Compound & Symmetry & Method & Largest spin moment on one atom [μB] \\
\hline
C4CoHgN4Se4 & P1 & PBEsol & 2.250 \\